BPSG with an atomic ratio B:P:Si = 3:2:14 (modeled as Si28B6P4O75), reaction Si-O + NH3 → Si-NH2 + H-O of one molecule with one Si-O bond, at one 1.66 Å bond picked for a low transition state, with the attacked Si bonded to 4 O, and the leaving O to 1 P and 1 Si at an angle of 123° to the bond; r²SCAN+rVV10 (remark: not checked against measurements; the glass is a bond-switching model; other bonds change too; includes a lasting rearrangement of the glass); energy of the molecular precursor state relative to the gas-phase molecule plus the empty glass -0.64 eV
pair of neutral B and Na atoms in vacuum, lowest electronic state found, spin-unrestricted; scalar-relativistic r²SCAN; number of excess majority-spin electrons at a distance of 0.6 Å 2; number of excess majority-spin electrons at a distance of 0.7 Å 2; number of excess majority-spin electrons at a distance of 0.8 Å 2; number of excess majority-spin electrons at a distance of 0.9 Å 2; number of excess majority-spin electrons at a distance of 1 Å 2; number of excess majority-spin electrons at a distance of 1.1 Å 2
O-covered Ir(111) (0.25 ML, fcc sites, 2×2), C atom (in CO; bonded to O, and to Ir of the surface) of reacted COS (split into CO (on Ir) and S (on Ir)), coverage 0.98 per nm²; r²SCAN+rVV10 (remark: other products may be lower); C-O bond distance 1.15 Å; C(adsorbate)-Ir(surface) bond distance 1.84 Å; height above the topmost non-hydrogen atom of the adsorbate-free surface 0.8 Å
reaction MoO2Cl2* + H* → MoO2Cl* + HCl* on Mo/Si-terminated tetragonal MoSi2(110); optB88-vdW//rev-vdW-DF2 (remark: the same calculation in rev-vdW-DF2 missed its lab check; probably too high; only an estimate, as no saddle converged); energy barrier measured from the isolated adsorbed reactants 1.72 eV
an adlayer of NH3 on Si-terminated C49-TiSi2(021) (axes a < c < b), 1.36 nm² cell; RPBE//rev-vdW-DF2 (remark: not checked against measurements; at best metastable in rev-vdW-DF2); coverage-averaged adsorption energy at 5.2/nm², per adsorbate, negative when stable 0.08 eV
gaseous Ni(PF3)2⁻, doublet, anion of: bis(trifluorophosphine)nickel; ωB97X-D3(BJ); charge on the Ni atom from Hirshfeld population analysis (HPA) -0.43 e; Hirshfeld charge on each trifluorophosphine ligand -0.29 e; Hirshfeld spin population on the Ni atom 0.61; Hirshfeld spin population on each trifluorophosphine ligand 0.19
nitrogen-on-oxygen substitutional defect in amorphous indium-gallium-zinc oxide (In:Ga:Zn molar ratio of 2:2:1), at an O site originally bonded to In at 2.12 Å, Zn at 2.13 Å, In at 2.19 Å, In at 2.25 Å, Fermi level at the conduction band minimum, against ½N2 and ½O2; DD-PBE0 (remark: a learned potential made the glass; not checked against measurements, and a related check on crystals missed; a single hole may be bound too weakly; one site in one model); E_form, charge state 0 4.72 eV
amorphous In-Ga-Zn oxide (In:Ga:Zn = 5:1:3), O atom (bonded to 2 In and 1 Ga; 2.54 Å from the defect) at an O vacancy (charge +2; the missing O was bonded to 3 In; nearest metals In at 2.1 Å, In at 2.4 Å, In at 2.5 Å, Ga at 3.1 Å and Zn at 3.5 Å); r²SCAN (remark: such values missed their lab check; a learned potential made the glass); nuclear quadrupole coupling constant C_Q of ¹⁷O 3.38 MHz; η_Q 0.61
HCHO adsorbed on Si(100)-(2×1), with one OH and one H on each dimer, and every OH on the same side of the row, coverage 0.85 per nm², reacted: its O on 1 Si, its C on 1 Si, inserted into a surface bond, and in the surface 1 Si-Si bond opened; ωB97M-V//r²SCAN+rVV10 (remark: not checked against measurements; other products may be lower); adsorption energy with surface reaction, referenced to the gas-phase molecule (exothermic negative) -2.10 eV
tetragonal PbTiO3 (P4mm), Ru on Ti's site; r²SCAN; nearest-neighbour Ru–O distance, charge state -1 1.95 Å; displacement of Ru from the lattice site in charge state -1 0.32 Å; nearest-neighbour Ru–O distance, charge state -2 2.04 Å; displacement of Ru from the lattice site in charge state -2 0.37 Å
HfO2 (P21/c), baddeleyite structure, axes a < b < c, β = 100°, in tension along [10-1], other stresses relaxed; r²SCAN; transverse strain along [010] at 1% tensile strain -0.4 %; transverse strain along [010] at 2.5% tensile strain -1.0 %; transverse strain along [010] at 5% tensile strain -1.8 %; transverse strain along [010] at 7.5% tensile strain -2.5 %; transverse strain along [010] at 8.8% tensile strain -2.9 %; transverse strain along [010] at 10% tensile strain -3.2 %
InGaZnO4 in a low-density amorphous state at 5.53 g/cm³, O atom (bonded to 2 Ga and 1 Zn; 2.62 Å from the defect) at interstitial H (charge -1; as a hydroxyl; nearest metals Zn at 2.4 Å, Ga at 2.4 Å, Ga at 2.5 Å, Ga at 2.6 Å and In at 2.7 Å); r²SCAN (remark: such values missed their lab check; a learned potential made the glass; metals trap two of the electrons, and in HSE06 such forms are almost never as stable as charge +1; includes a lasting rearrangement of the glass); nuclear quadrupole coupling constant C_Q of ¹⁷O 5.20 MHz; η_Q 0.84
silicon replacing one nickel atom 0.1 Å beneath the NiSi(010) surface terminated by nickel and silicon, axes b < a < c; rev-vdW-DF2; height h of Si above the top atoms of the bare surface 0.22 Å; off-site displacement of Si 0.34 Å; Si–Ni NN distance 2.30 Å; distance between Si and its nearest Si neighbour 2.41 Å; Bader charge on Si 0.19 e; max. host atom displacement 0.95 Å
gas-phase ion-pair formation e⁻ + AlMe2Et → AlMeEt⁺ + CH3⁻ + e⁻; CCSD(T)//ωB97X-D3(BJ) (remark: not checked against measurements); 0 K thermochemical threshold energy 9.59 eV
OH-terminated amorphous SiO2 (4.1 OH nm⁻²), intact adsorbed H2O, coverage 0.69 per nm²; r²SCAN on r²SCAN+rVV10 geometries (remark: one small patch, and a learned potential made the glass; the surface is metastable, as it has a lower form); change in vacuum level on adsorption (after minus before) 0.26 eV
the gas-phase dissociative ionization e⁻ + GeHMeCl → GeHMe + Cl⁺ + 2 e⁻; ωB97M-V//ωB97X-D3(BJ) (remark: not checked against measurements); 0 K thermochemical threshold energy 16.05 eV
ionizing collision of an electron with a free GeCl2Br2 molecule producing GeClBr2 + Cl⁺ + 2e; PBE0-D3(BJ)//ωB97X-D3(BJ) (remark: not checked against measurements); 0 K thermochemical threshold energy 16.59 eV
[Rh(OH)4(H2O)2]- (solvent: water), octahedral, singlet; B3LYP-D4/C-PCM with no outer waters; shortest bond distance r(Rh–OH) 1.995 Å; longest Rh–O(hydroxide) bond length 2.051 Å; Rh–OH2 bond length 2.156 Å
isolated Ta atom on substrate-free 1H-NbS2 single layer with a through-thickness S divacancy, one S atom missing from each face at the same lateral site; RPBE on rev-vdW-DF2 geometries (remark: the same calculation in r2SCAN+rVV10 missed its lab check; includes a lasting relaxation of the sheet); binding energy at the most stable site, relative to the free atom (positive = bound) 6.96 eV; E_TS − E_free atom for penetration through the sheet -5.40 eV; energy change from an adatom on the pristine sheet to the most stable site 0.01 eV; saddle-point energy for permeation through the sheet, relative to an adatom on the pristine sheet 1.58 eV
the product complex of the gas-phase ligand exchange Cu(acac)2 + SiH2Cl2 → Cu(acac)Cl + SiH2ClOC(CH3)(CHC(CH3)(O)), doublet; acac: acetylacetonate; PW6B95-D3(BJ)//ωB97X-D3(BJ) (remark: not checked against measurements); H_rel (298 K, separated reactants as zero) -32.6 kJ/mol
F-loss channel forming BI⁻ in DEA to gaseous BFI; r²SCAN-D4//ωB97X-D3(BJ) (remark: not checked against measurements); 0 K thermochemical threshold energy 5.19 eV
F/NiAl(110) with 13.0 F atoms nm⁻² adsorbed on the originally clean surface, 0.92 nm² cell; r²SCAN+rVV10 (remark: a rebuilt layer, which a real surface needn't reach; from a provisional projection); ⟨ICOHP⟩ of intact Al–Ni back bonds before modification (lifted surface Al bearing 2 added F) -1.42 eV; ICOHP on the modified surface averaged over the intact backbonds to Ni neighbors of a raised surface Al bearing 2 added F -2.56 eV
5-layer stack of BN in Ab Bc Cb Ba Ab stacking, sites lettered from the bottom, anions in capitals; optB86b-vdW (remark: not checked against measurements); E_v vs. top-surface vacuum level -5.717 eV; CBM vs. vacuum (top surface) -1.700 eV
niobium nitride (Fm-3m, #225), in tension along [110], other stresses relaxed; r²SCAN (remark: in r2SCAN the structure is unstable, or nearly so, even before it's strained); deformation energy ΔE at 1% strain in tension 0.7 meV/atom; deformation energy ΔE at 2.5% strain in tension 4.8 meV/atom; deformation energy ΔE at 5% strain in tension 18.8 meV/atom; deformation energy ΔE at 6.2% strain in tension 28.1 meV/atom; deformation energy ΔE at 6.6% strain in tension 30.9 meV/atom; deformation energy ΔE at 6.9% strain in tension 33.0 meV/atom
Al(CH3)3 adsorbed on Al-terminated θ-CuAl2(001) precovered with 2.2 acac per nm², 1.83 nm² cell, acac: acetylacetonate; RPBE//rev-vdW-DF2 (remark: the same calculation in rev-vdW-DF2 missed its lab check on clean surfaces; the layer has a lower arrangement that the search missed; the clean surface's cell may differ in width; it binds differently on the clean surface); adsorption energy difference from the bare surface (positive if weaker) 0.53 eV
Cr3Si-type trimolybdenum silicide, r2SCAN structure; HSE06 + Boltzmann transport with a constant relaxation time (remark: the same calculation in r2SCAN missed its lab check on Hall coefficients for a constant mean free path; the mean Hall coefficient's sign depends on the scattering that is assumed); low-field ordinary Hall constant at 295 K (positive if hole-like) 0.445 ×10⁻¹⁰ m³/C
fcc Cu(111) / ~10 Å melt-quenched Ta2N / fcc Cu(111) junction, the lowest in energy of 3 small samples, listed from the bottom up, close-packed rows parallel, the two leads twinned; r²SCAN (remark: this method missed its lab check; a learned potential made the glass); rigid work of separation at the weakest rigid cut 2.93 J/m^2; relaxed separation work at the cut weakest under rigid separation 2.73 J/m^2; unrelaxed work of separation of the lower Cu/Ta2N interface 3.72 J/m^2; rigid work of separation between the Ta2N and the upper Cu 3.45 J/m^2
the gas-phase dissociation SiOCl2⁺ → SiOCl + Cl⁺; ωB97M-V//ωB97X-D3(BJ) (remark: not checked against measurements); energy of dissociation at 0 K 6.73 eV
Si vacancy with added H near the interface of HfO2/SiO2 on Si0.75Ge0.25(001) strained to Si, 3.1 Å into the Si0.75Ge0.25 from interface 1, the upper (001) face of Si0.75Ge0.25 against SiO2; HSE (remark: one site in one model; one charge is only metastable; this method missed its lab check); thermodynamic charge-state transition energy (+1/0) from the valence band top of Si0.75Ge0.25 -0.06 eV; thermodynamic charge-state transition energy (-1/-2) from the valence band top of Si0.75Ge0.25 1.19 eV
amorphous In-Zn oxide (In:Zn = 1:2), In atom (bonded to 4 O; to 6 O without the defect; 2.49 Å from the defect) at an O vacancy holding one H (charge +1; as H on metal; the missing O was bonded to 4 In; nearest metals In at 1.9 Å, In at 2.2 Å, In at 2.5 Å, Zn at 2.9 Å and In at 2.9 Å); r²SCAN (remark: not checked against measurements; a learned potential made the glass; without the cell's charged background, about 0.2 eV higher per unit of positive charge; with the core hole its sign may differ); initial-state indium 1s core-electron binding energy minus its mean value in the film without defects 0.39 eV; initial-state contribution to the In 1s binding energy shift, referenced to the same atom with no defect present 0.35 eV
sublimation Cu4(C6H15SSi)4(s) → Cu4(C6H15SSi)4(g) (C6H15SSi has SMILES CC(C)(C)[Si](C)(C)[S-]), molecular crystal, space group P-1, 2 formula units per primitive cell; PBE0-D4//rev-vdW-DF2 (remark: the same calculation in rev-vdW-DF2 missed its lab check on differences between like compounds); vibrationless sublimation energy Δ_subE at 0 K 190.1 kJ/mol; enthalpy of sublimation at 298 K, estimated as the static sublimation energy minus 2RT 185.1 kJ/mol; D4 term of the sublimation energy excluding zero-point and thermal effects 225.6 kJ/mol
bare (111) surface of Cu2O, ordered monolayer of the carboxylic acid C12H22O2 (R-COOH → RCOO* + H*, R = undec-10-enyl, H* on a surface anion), 3.23 molecules per nm², 1 per cell; optB88-vdW on rev-vdW-DF2 geometries (remark: not checked against measurements; a non-stoichiometric surface may be more stable; protons moved, so the layer isn't quite the equation's product; includes a rearrangement of the surface); reaction energy per molecule relative to the uncoated surface and gas-phase molecules (negative = favorable) -2.70 eV